DFT results

According to TASK, V_O near the a-Al<sub>2</sub>O<sub>3</sub>/β-Ga<sub>2</sub>O<sub>3</sub>(-201) interface (1.1 Å into the β-Ga2O3 from interface 1) (remark: one site in one model; a metastable level in HSE06; the same calculation in HSE06 missed its lab check) has a (+2/+1) charge transition level above the VBM of β-Ga<sub>2</sub>O<sub>3</sub> of 1.89 eV and a (+1/0) charge transition level above the VBM of β-Ga<sub>2</sub>O<sub>3</sub> of 1.25 eV.